Simulation summary

Within r2SCAN, Ge6 Ta1 V6 (space group P6/mmm, hexagonal) is found to have a volume of 15 Å³/atom.